First-principles data

crystal, system, functional, energy of mixing from Sn3SSe5 and Sn3TeSe5 as such sheets [meV/atom]
Sn6TeSSe10, nanosheet, PET-OMat-S (machine-learned potential), 0.315